DFT results

Task: estimate the r2SCAN on HSE06 geometries result for the complex formed by a hafnium-on-lanthanum substitution and a fluorine-on-oxygen substitution in hexagonal La2O3 [P-3m1, No. 164] (charge -1, spin 1/2, on the O site with 6 La at a mean 2.73 Å, about C1 symmetry, nucleus: La with 6 O at 2.35 to 2.91 Å and 1 F at 2.76 Å, with the most spin) (remark: the cell is far too small for this state; the isotropic part lacks core polarization).
Answer: A_iso(¹³⁹La) 47.4 MHz and anisotropic ¹³⁹La hyperfine coupling constant b (A∥ = a + 2b) 8.15 MHz

Task: estimate the DFT-HSE06 result for the complex formed by hydrogen at an interstitial site and a lanthanum-on-hafnium substitution in ferroelectric orthorhombic HfO2 (charge -1, spin 1/2, about C1 symmetry, nucleus: La with 8 O at 2.26 to 3.02 Å and 1 H at 2.34 Å, part of the defect, 2.34 Å from the atom with the most spin) (remark: this charge is never the stable one; the electron may be partly the host's own; the isotropic part lacks core polarization).
Answer: A_iso(¹³⁹La) -8.68 MHz and anisotropic ¹³⁹La hyperfine coupling constant b (A∥ = a + 2b) 4.11 MHz